DFT results

| crystal | system | theory | remark | E$_{des}$(etch product) [eV] |
|---|---|---|---|---|
| a-ZrF$_{4}$ | reaction Zr(CH3)* + 3 F* → Zr vacancy + ZrF3(CH3)(g) at a top Zr atom (originally bonded to 6 F), A = 1.39 nm² per surface cell | HSE06-D3(BJ)//r²SCAN+rVV10 | not checked against measurements; one site of one small amorphous model | 2.69 |
| ScF3(100) at its fivefold site | reaction Sc(NMe2)* + 2 F* → Sc vacancy + ScF2(NMe2)(g) at a top Sc atom (originally bonded to 5 F), 1.62 nm² cell | ωB97M-V//r²SCAN+rVV10 | not checked against measurements; a state may be metastable; the vacancy's form may be peculiar to r2SCAN+rVV10 | 5.65 |
| bare α-Al2O3(0001) | reaction AlCl3(NH3)2* + 3 H* (on O) → Al vacancy holding 3 H + AlCl3(NH3)2(g) at a top Al atom (originally bonded to 3 O), 1.37 nm² cell | r²SCAN+rVV10 | not checked against measurements; a state may be metastable | 3.26 |
| α-AlF$_{3}$(11$\bar{2}$0) slab | reaction Al(CO)* + 3 F* → Al vacancy + AlF3(CO)(g) at a top Al atom (originally bonded to 5 F), A = 1.39 nm² per surface cell | r²SCAN+rVV10 | not checked against measurements | 4.41 |
| AgCl(100) | reaction Ag(NH3)* + Cl* → Ag vacancy + AgCl(NH3)(g) at a top Ag atom (originally bonded to 4 Cl), 1.81 nm² cell | rev-vdW-DF2//r²SCAN+rVV10 | not checked against measurements; the whole slab distorted, so it may not be the real surface | 1.71 |
| clean In$_{2}$O$_{3}$(111), bixbyite (D5_3) structure | reaction In(CF3COO)3* + 3 H* (on O) → In vacancy holding 3 H + In(CF3COO)3(g) at a top In atom (originally bonded to 5 O), A = 1.78 nm² per surface cell | r²SCAN+rVV10 | not checked against measurements; a state may be metastable | 4.81 |
| CoCl$_{2}$(10$\bar{1}$4) plus one CoCl$_{2}$ unit | reaction Co(TMEDA)* + 2 Cl* → CoCl2(TMEDA)(g) (TMEDA = tetramethylethylenediamine) at the added Co atom (originally bonded to 4 Cl), A = 1.49 nm² per surface cell | rev-vdW-DF2//r²SCAN+rVV10 | not checked against measurements | 1.53 |
| (100) facet of HfF$_{4}$ | reaction HfH4* → Hf vacancy + HfH4(g) at a top Hf atom (originally bonded to 6 F), A = 1.52 nm² per surface cell | ωB97M-V//r²SCAN+rVV10 | not checked against measurements | 4.13 |
| m-HfO$_{2}$($\bar{1}$11) chlorinated to 9.2 Cl per nm² | reaction Hf(acac)3* + Cl* → Hf vacancy + HfCl(acac)3(g) at a top Hf atom (originally bonded to 4 O and 3 Cl), A = 1.31 nm² per surface cell | RPBE//r²SCAN+rVV10 | not checked against measurements; a state may be metastable; crowded by its periodic images; includes the strain of a crowded layer; may include a rearrangement of the surface | -0.53 |
| (10$\bar{1}$4) facet of NiCl$_{2}$ | reaction Ni(N2H4)* + 2 Cl* → Ni vacancy + NiCl2(N2H4)(g) at a top Ni atom (originally bonded to 5 Cl), A = 1.44 nm² per surface cell | rev-vdW-DF2//r²SCAN+rVV10 | not checked against measurements | 2.89 |
| a-HfF$_{4}$ | reaction Hf(C2H5)3* + F* → Hf vacancy + HfF(C2H5)3(g) at a top Hf atom (originally bonded to 6 F), A = 1.39 nm² per surface cell | RPBE//r²SCAN+rVV10 | not checked against measurements; one site of one small amorphous model | -0.54 |
| β-PbF2(111) | reaction Pb(hfac)* + F* → Pb vacancy + PbF(hfac)(g) at a top Pb atom (originally bonded to 7 F), 1.35 nm² cell | r²SCAN+rVV10 | not checked against measurements; the vacancy's form may be peculiar to r2SCAN+rVV10 | 2.96 |